Simulation summary

* BaPtCu (P-6m2), Ni substituting for Pt, 1 in 8: r²SCAN lattice constant a 4.339 Å, lattice constant c 4.505 Å, mean distance from the doped site to its 3 nearest neighbours 2.420 Å, change in volume per atom -0.746 %
* In$_5$NiPd$_6$ (Immm): PBEsol density of states within about 0.4 eV of the Fermi level 0.522 states/eV per atom, shear modulus (Hill average) 26.66 GPa, Young's modulus (Hill average) 75.23 GPa, Poisson's ratio (Hill average) 0.411, longitudinal speed of sound in a polycrystal 4.048 km/s, transverse speed of sound in a polycrystal 1.576 km/s
* VRb$_2$Cl$_4$Br$_2$ (I4/mmm), $\mathrm{Cs_{Rb}}$ defect, 1-in-8 replacement: HSE03 net spin moment of the cell 4 μB, largest spin moment on one atom 1.007 μB
* ordered Mg$_{0.2}$Zn$_{0.8}$Pt (P4/mmm), (101) facet, 8.5 Å thick film: r²SCAN mean distance to the nearest neighbour 2.584 Å, distance between the film's outermost nuclei 7.712 Å, shortest distance between two atoms 2.530 Å
* TlHCl$_2$ (P2$_1$/m), $\mathrm{In_{Tl}}$ defect, 1-in-8 replacement: HSE06 theoretical widest gap near the Fermi level 3.883 eV, theoretical gap between filled and empty levels 3.883 eV
* NbW$_2$TiO$_8$ (Cmmm), (100) facet, 10.1 Å thick film: SevenNet-0 (machine-learned potential) surface energy 0.87 J/m²
* GaSBr (Pmn21), sheet, 2 layers: r2SCAN+D3(BJ) electron affinity 4.13 eV
* Sn$_2$Ga$_3$PtY$_3$ (P$\bar{6}$2m): PBEsol lowest optical phonon at the zone centre (negative if imaginary) 70.78 cm⁻¹
* Nb$_5$Ta$_2$ (I4/mmm), (110) facet, 6.9 Å thick film: r²SCAN density of states within about 0.2 eV of the Fermi level 1.231 states/eV per atom
* Cu$_2$Ag$_3$Au$_2$ (Cmmm), (110) facet, 12.0 Å thick film: r²SCAN density of states within about 0.2 eV of the Fermi level 0.269 states/eV per atom
* CsCl-type LaTl (Pm-3m), (110) surface, 8.3 Å film: r²SCAN surface energy 0.81 J/m²
* In$_2$Pd$_4$LaMg (R$\bar{3}$m): SCAN+rVV10 density of states within about 0.4 eV of the Fermi level 0.458 states/eV per atom
* MoNb$_4$Ge$_3$ (I4/mcm), (101) facet, 11.3 Å thick film: PBEsol work function 4.13 eV
* PtRhW (I4mm): SevenNet-l3i5 (machine-learned potential) formation energy -0.26 eV per atom
* Mg3ZnGe2O8 (R-3m), Si substituting for Ge, 1 in 4: evGW0@r2SCAN theoretical widest gap near the Fermi level 5.843 eV, theoretical gap between filled and empty levels 5.843 eV
* D019 MoCo3 (P63/mmc), Rh substituting for Co, 1 in 18: r²SCAN lattice constant a 5.078 Å, lattice constant c 4.133 Å, mean distance from the doped site to its 12 nearest neighbours 2.569 Å, change in volume per atom 1.670 %
* Mg$_2$CaP$_2$O$_8$ (P$\bar{3}$), (10$\bar{1}$1) facet, 3.8 Å thick film: BEEF-vdW electron affinity 3.25 eV
* Ga3AlP2As2 (Fmm2), Sn substituting for P, 1 in 8: r²SCAN theoretical widest gap near the Fermi level 0.890 eV, theoretical gap between filled and empty levels 0.000 eV
* NbInO$_4$ (C2/m), (110) facet, 11.1 Å thick film: HSE06 mean distance to the nearest neighbour 1.915 Å, distance between the film's outermost nuclei 10.05 Å, shortest distance between two atoms 1.789 Å
* Ti<sub>4</sub>MoWSe<sub>2</sub>Te<sub>10</sub> (Cm): optPBE-vdW (remark: doubtful: it includes the strain energy of another functional's geometry) formation energy -0.46 eV per atom
* Ni$_4$YbAs$_2$ (P4$_2$/mnm), (001) facet, 5.5 Å thick film: r2SCAN+rVV10 density of states within about 0.2 eV of the Fermi level 1.270 states/eV per atom
* SrRhAs (P213), (001) surface, 9.7 Å film: r2SCAN+SOC surface energy 1.05 J/m²
* Al$_3$Ru$_6$Nb$_2$Ti (I4/mmm), $\mathrm{V_{Ru}}^{0}$ defect (next to 4 Al, 2 Nb and 2 Ti), vs. pure elements, 24 atoms/cell: SevenNet-0 (machine-learned potential) formation energy 1.68 eV
* MnPtSe4 (C2/m), sheet, 1 layer: rVV10 (remark: not the ground state) ionization potential 5.43 eV